Calculated properties

crystal, symmetry, case, functional, result
GeSb₂S₂Te₂, "Cm, #8", external pressure of 1 GPa, r²SCAN, longest center-to-vertex distance in the S coordination polyhedron 3.127 Å; volumetric change -4.755 %
ordered W₀.₇₅Mo₀.₂₅S₂, "Imm2, #44", -0.8% (010) biaxial strain, PBE+D3(BJ), longest center-to-vertex distance in the S coordination polyhedron 2.402 Å; relative change in the (010) interplanar spacing 0.271 %
Mo₂SSe₂Te, "Pm, #6", uniaxial [010] strain of -3%, r2SCAN+D3(BJ), longest center-to-vertex distance in the S coordination polyhedron 2.438 Å; mean transverse strain ε_trans 0.589 %
orthorhombic GeS, "Pnma, #62", -1% (100) biaxial strain, rev-vdW-DF2, longest center-to-vertex distance in the S coordination polyhedron 2.464 Å; relative change in the (100) interplanar spacing 0.310 %
Sn₃S₂Se, "Immm, #71", -, PBEsol, longest center-to-vertex distance in the S coordination polyhedron 2.909 Å
Pb₃SSe₂, "Immm, #71", +2.4% (001) biaxial strain, PBE, longest center-to-vertex distance in the S coordination polyhedron 3.152 Å; relative change in the (001) interplanar spacing -1.686 %
W₃ReS₈, "Pmm2, #25", uniaxial [001] strain of -1.2%, PBE+D3(BJ), longest center-to-vertex distance in the S coordination polyhedron 2.426 Å; mean transverse strain ε_trans 0.203 %
ottemannite Sn₂S₃, -, -, rev-vdW-DF2, longest center-to-vertex distance in the S coordination polyhedron 2.795 Å
NiCuSe₂S₂, "P2/m, #10", uniaxial [001] strain of +0.5%, PBEsol, longest center-to-vertex distance in the S coordination polyhedron 2.495 Å; mean transverse strain ε_trans -0.214 %
CuS₂, "Pnnm, #58", uniaxial [100] strain of +1.5%, PBE, longest center-to-vertex distance in the S coordination polyhedron 2.036 Å; mean transverse strain ε_trans -0.527 %
HfSnS₂Se₂, "Pm, #6", +0.8% (100) biaxial strain, PBE+D3(BJ), longest center-to-vertex distance in the S coordination polyhedron 2.764 Å; relative change in the (100) interplanar spacing -0.702 %
MoSTe, "Cm, #8", uniaxial [001] strain of +1.5%, PBE+D3(BJ), longest center-to-vertex distance in the S coordination polyhedron 2.425 Å; mean transverse strain ε_trans -0.413 %
ordered Zn₀.₂₅Cd₀.₇₅S, "Cm, #8", uniaxial [001] strain of +1%, PBEsol, longest center-to-vertex distance in the S coordination polyhedron 2.549 Å; mean transverse strain ε_trans -0.351 %
ordered PbS₀.₅Te₀.₅, "Pmm2, #25", +3% (100) biaxial strain, r²SCAN, longest center-to-vertex distance in the S coordination polyhedron 3.661 Å; relative change in the (100) interplanar spacing -1.942 %
Sr₂SnS₄, "Ama2, #40", uniaxial [100] strain of +1%, r²SCAN, longest center-to-vertex distance in the S coordination polyhedron 2.425 Å; mean transverse strain ε_trans -0.334 %
Cu3BiS3, P212121, -3.6% biaxial strain in the (100) plane, PBE, longest center-to-vertex distance in the S coordination polyhedron 2.619 Å; relative change in the (100) interplanar spacing 3.577 %
HfZrTi2S8, Cmm2, -, PBE, longest center-to-vertex distance in the S coordination polyhedron 2.599 Å
InVS2Se2, Cm, +0.75% uniaxial strain along [001], PBE+D3(BJ), longest center-to-vertex distance in the S coordination polyhedron 2.700 Å; mean transverse strain ε_trans -0.147 %
Zn₃SSe₂, "Cmc2₁, #36", -, r²SCAN, longest center-to-vertex distance in the S coordination polyhedron 2.345 Å
NiPS₃, "C2/m, #12", uniaxial [100] strain of -0.5%, PBE+D3(BJ), longest center-to-vertex distance in the S coordination polyhedron 2.039 Å; mean transverse strain ε_trans 0.089 %
NbW₃S₃Se₅, "Cm, #8", uniaxial [001] strain of -1.5%, PBE+D3(BJ), longest center-to-vertex distance in the S coordination polyhedron 2.439 Å; mean transverse strain ε_trans 0.289 %
BaZnOS, "Cmcm, #63", uniaxial [100] strain of -1%, r²SCAN, longest center-to-vertex distance in the S coordination polyhedron 2.316 Å; mean transverse strain ε_trans 0.291 %
Zn2Hg2S2TeSe, Pm, -1.5% biaxial strain in the (001) plane, PBE, longest center-to-vertex distance in the S coordination polyhedron 2.612 Å; relative change in the (001) interplanar spacing 1.428 %
Ga4S3Te3, Immm, at 1 GPa, r²SCAN, longest center-to-vertex distance in the S coordination polyhedron 2.813 Å; volumetric change -1.871 %
Ti₃SeS₂, "Cm, #8", uniaxial [100] strain of +1.6%, PBEsol, longest center-to-vertex distance in the S coordination polyhedron 2.542 Å; mean transverse strain ε_trans -0.300 %
stephanite (Ag₅SbS₄), -, +2% (010) biaxial strain, PBEsol, longest center-to-vertex distance in the S coordination polyhedron 2.910 Å; relative change in the (010) interplanar spacing -2.314 %
ordered W₀.₅Mo₀.₅S₂, "Pm, #6", +1% (001) biaxial strain, PBE+D3(BJ), longest center-to-vertex distance in the S coordination polyhedron 2.415 Å; relative change in the (001) interplanar spacing -0.496 %
SnPb₃S₄, "Cmmm, #65", external pressure of 4 GPa, PBEsol, longest center-to-vertex distance in the S coordination polyhedron 2.912 Å; volumetric change -5.791 %
TaIrS₄, "Pmn2₁, #31", +1.6% (001) biaxial strain, PBE+D3(BJ), longest center-to-vertex distance in the S coordination polyhedron 2.614 Å; relative change in the (001) interplanar spacing -1.152 %
ZrPtS4, P2/m, -3% biaxial strain in the (100) plane, PBE+D3(BJ), longest center-to-vertex distance in the S coordination polyhedron 2.531 Å; relative change in the (100) interplanar spacing 2.438 %
Mn₂SnS₄, "Cmmm, #65", +2.4% (001) biaxial strain, PBEsol, longest center-to-vertex distance in the S coordination polyhedron 2.613 Å; relative change in the (001) interplanar spacing -1.131 %
ordered Mo₀.₇₅W₀.₂₅S₂, "Imm2, #44", uniaxial [001] strain of +0.75%, PBE+D3(BJ), longest center-to-vertex distance in the S coordination polyhedron 2.412 Å; mean transverse strain ε_trans -0.131 %